Ga3InSe4Te2 (Cm)
functional: PBEsol
isotropic shear modulus μ (Hill approximation): 16.22 GPa
Young's modulus (Voigt–Reuss–Hill average): 40.61 GPa
isotropic Poisson ratio (VRH): 0.252

ZnHg2MgSe4 (I-42m)
functional: SCAN+rVV10
formation energy: -0.62 eV per atom

Al3B2P4As (Cm), (010) surface, 3.6 Å film
functional: r2SCAN
E_vac − E_CBM: 3.83 eV

Pt3Pd7 (C2/m), (100) surface, 20.6 Å film
functional: r2SCAN+SOC
near-Fermi-level density of states (DOS, window half-width ≈ 0.2 eV): 1.672 states/eV per atom

Al4CuPt (C2/m), (001)-oriented surface, 14.1 Å slab
functional: SG4
WF: 4.43 eV

In2S3 (indium sulfide) (R-3c)
functional: HSE06
computed largest gap near E_F: 1.453 eV
computed HOMO-LUMO gap: 1.453 eV
measured: In2S3 (β, I41/amd): band gap = 2.0 eV

MgAuIn (P-62m), neutral Au-on-Mg antisite, 27-atom cell, from the pure elements
functional: PET-OMat-S (machine-learned potential)
ΔE_f: 0.67 eV

RbLi2AsCl6 (R-3)
functional: HSE06
volume per atom: 27.8 Å³ per atom

PtFeHf2Sb2 (I-42d)
functional: PBEsol
frequency of the lowest Γ-point optical mode (negative values denote imaginary frequencies): 90.87 cm^-1

Fe5GaAl4 (P4/mmm)
functional: HISS
remark: doubtful
net magnetization: 0.80 μ_B/atom

Sc3Hf5N8 (R-3m), neutral Sc vacancy, 32-atom cell, from the pure elements
functional: PBEsol
ΔE_f: 3.90 eV

PbMg2F6 (P-31m), neutral Mg_{i}, 27-atom supercell, elemental reference states
functional: HSE06
remark: doubtful: it includes the strain energy of another functional's geometry
ΔE_f: 1.19 eV

Y4SnTe4 (C2/m), Cd substituting for Y (next to 1 Sn and 5 Te), 4.17% Cd
functional: HSE06
near-Fermi-level density of states (DOS, window half-width ≈ 0.4 eV): 0.109 states/eV per atom

Sc6TeO12 (R-3), Ga substituting for Sc, 1 in 12
functional: r2SCAN
computed largest gap near E_F: 4.169 eV
computed HOMO-LUMO gap: 4.169 eV

Fe4CoPt3 (I4/mmm), (100) surface, 9.4 Å film
functional: HISS
remark: doubtful: it includes the strain energy of another functional's geometry
specific surface energy: 1.54 J m-2

ordered Ga0.5Al0.5P (P21/m), (001)-oriented surface, 19.3 Å slab
functional: PBEsol
valence band maximum below the vacuum level: 4.81 eV